crystal; space group; theory; result
Au8SnSi; P-42m; LDA; density of states within about 0.4 eV of the Fermi level 0.188 states/eV per atom
Se1 Te1 Ti1; #164; r2SCAN+rVV10; density of states within about 0.2 eV of the Fermi level 0.406 states/eV per atom